1. GaZnCu₂ (space group Fm3̄m): DFT-r2SCAN formation energy per atom -0.08 eV/atom
2. BiCa₃O (space group Pm3̄m): r2SCAN+rVV10 formation energy per atom -1.74 eV/atom
3. ordered Ga₀.₁₂₅Al₀.₈₇₅P (space group F4̄3m): r2SCAN+rVV10 formation energy per atom -0.70 eV/atom
4. LiSc3Rh4 (space group Im-3m): DFT-r2SCAN formation energy per atom -0.84 eV/atom
5. Hf3Ir (space group I-42m), no spin: r2SCAN+rVV10 formation energy per atom -0.57 eV/atom
6. β-Nb₂C (space group P3̄1m): DFT-r2SCAN formation energy per atom -0.57 eV/atom; vs expt.: Nb2C (phase not stated): formation enthalpy = -185.8 kJ/mol (298 K)
7. Ba₅Te₃I₃ (space group C2/m): DFT-r2SCAN formation energy per atom -1.96 eV/atom
8. AlFe₃Y₂ (space group R3̄m): DFT-r2SCAN formation energy per atom -0.12 eV/atom
9. BaCuScS3 (space group Cmcm): DFT-r2SCAN formation energy per atom -1.90 eV/atom
10. NbLi₇O₆ (space group P1): DFT-HSE06 formation energy per atom -2.23 eV/atom
11. BeHg₃S₄ (space group I4̄2m): r2SCAN+rVV10 formation energy per atom -0.44 eV/atom
12. Ga₇Fe₅Y (space group Imm2): DFT-r2SCAN formation energy per atom -0.27 eV/atom
13. KBePO4 (space group Pna21): DFT-r2SCAN formation energy per atom -2.70 eV/atom
14. W₂N (space group I4₁/amd): rev-vdW-DF2 formation energy per atom -0.19 eV/atom; vs expt.: W2N (face centred cubic, Fm-3m): formation enthalpy = -71 kJ/mol
15. InVTi₂ (space group Cmcm): DFT-r2SCAN formation energy per atom -0.17 eV/atom
16. V2Ru3Si (space group Cmmm): DFT-r2SCAN formation energy per atom -0.52 eV/atom
17. spinel WNa₂O₄: DFT-r2SCAN formation energy per atom -2.34 eV/atom; vs expt.: formation enthalpy = -1547 kJ/mol (cubic, 298 K)
18. Pd2AsTe (space group P21/c): DFT-r2SCAN formation energy per atom -0.34 eV/atom
19. V₂O₃F (space group Cmcm): r2SCAN+U formation energy per atom -2.67 eV/atom
20. Co₆Ti₂C (space group Fm3̄m): DFT-r2SCAN formation energy per atom -0.20 eV/atom
21. ordered GeTe₀.₅Se₀.₅ (space group Pm): r2SCAN+rVV10 formation energy per atom -0.10 eV/atom
22. rhodplumsite (Pb₂Rh₃S₂): DFT-r2SCAN formation energy per atom -0.46 eV/atom
23. SnCdAg₂SeS₃ (space group Cm): DFT-r2SCAN formation energy per atom -0.44 eV/atom
24. Sr3Bi2Nb3O14 (space group P-1): DFT-r2SCAN formation energy per atom -2.60 eV/atom
25. AgNa₃S₂ (space group R3̄c): DFT-HSE06 formation energy per atom -0.93 eV/atom
26. Ba₃Ge₂N₂ (space group P2₁/m): DFT-r2SCAN formation energy per atom -0.76 eV/atom
27. CdNa₂GeO₄ (space group I4̄): DFT-r2SCAN formation energy per atom -1.76 eV/atom
28. CoSc₆Te₂ (space group P6̄2m): DFT-r2SCAN formation energy per atom -0.69 eV/atom
29. Pr₃O₄Br (space group Cmcm): r2SCAN+rVV10 formation energy per atom -3.44 eV/atom
30. Ba3Pt2 (space group R-3): DFT-r2SCAN formation energy per atom -0.77 eV/atom
31. Ho₂O₂S (space group P3̄m1): r2SCAN+rVV10 formation energy per atom -3.63 eV/atom
32. HgMg₂Te₃ (space group Imm2): r2SCAN+rVV10 formation energy per atom -0.73 eV/atom